First-principles data

Crystal	Space group	System	Theory	Remark	Result
hexagonal Pb$_2$Ti$_2$P$_3$Cl$_3$	No. 187	-	PBE	-	density of states within about 0.2 eV of the Fermi level 0.389 states/eV per atom
tetragonal Sr$_2$HfZrO$_6$	No. 127	-1.2% isotropic strain within the (001) plane	HSE06@PBE	-	calculated smallest direct gap 5.755 eV
monoclinic Zr$_3$Ge$_2$SiN$_8$	No. 6	-	PBEsol	doubtful	hole mass (harmonic mean over directions) 1.414 m_e
hexagonal ScGaO$_3$	No. 194	-	PBEsol	-	lattice constant a 3.289 Å; lattice constant c 11.73 Å; density 4.914 g/cm³; mean distance to the nearest neighbour 1.968 Å; shortest distance from Ga to its first shell of neighbours 1.899 Å; longest distance from Ga to its first shell of neighbours 1.953 Å
Al2Cu	P-3m1	+2% biaxial strain in the (0001) plane, other dimensions held	r2SCAN	-	density of states within about 0.2 eV of the Fermi level 0.221 states/eV per atom; mean Fermi velocity 10.63 10⁵ m/s; mean in-plane stress, positive in tension 4.488 GPa
orthorhombic SnSiO$_4$	No. 20	-	PBE	doubtful	Poisson's ratio (Hill average) 0.052
pyrochlore La$_2$Zr$_2$O$_7$	-	uniaxial strain ε = -0.8% along [001]	PBEsol	-	mean electron effective mass 0.97 m_e
monoclinic Ga$_2$AsP	No. 8	uniaxially strained by +2% along [001], zero transverse strain	PET-OMat-S (machine-learned potential)	-	energy relative to the unstrained cell 4.228 meV/atom; uniaxial stress, positive in tension 2.944 GPa